Calculated properties

Within r²SCAN ΔSCF, the hafnium-yttrium pair (Hf_Al–Y_Al) in 2H-AlN (charge +1, atom: Y with 5 N at 2.15 to 3.03 Å, part of the defect) (remark: such values missed their lab check, which had only other elements) is found to have an Y 3d core-level binding energy shift relative to substitutional Y on the Al site in charge state 0 of 0.58 eV, an Y 3d BE shift due to initial-state effects, relative to the Y-on-Al defect at q = 0 of 0.60 eV and a core-hole screening contribution to the Y 3d binding-energy shift with respect to substitutional Y_Al with charge 0 of -0.02 eV. Within r²SCAN ΔSCF, the yttrium-vacancy pair (Y_Zr–V_O) in tetragonal O4SiZr (I4_1/amd) (charge +1, atom: Y with 7 O at 2.15 to 2.38 Å, part of the defect) (remark: such values missed their lab check, which had only other elements) is found to have an Y 3d core-level binding energy shift relative to substitutional Y on the Zr site in charge state -1 of 0.96 eV, an Y 3d BE shift due to initial-state effects, relative to the Y-on-Zr defect at q = -1 of 1.00 eV and a core-hole screening contribution to the Y 3d binding-energy shift with respect to substitutional Y_Zr with charge -1 of -0.04 eV.